Simulation summary

## Pd5Ag (C2/m), +1% biaxial strain in the (001) plane
DFT-PBEsol results
atomic volume: 15.0 A^3/atom

## MnFe5CoGe (Pm)
SevenNet-0 (machine-learned potential) results
atomic volume: 11.7 A^3/atom

## Ca3LaRh4Sn8 (Cm), at a pressure of 1 GPa
DFT-r2SCAN results
atomic volume: 22.3 A^3/atom

## CdAl2O4 (R3m)
SevenNet-0 (machine-learned potential) results
atomic volume: 10.9 A^3/atom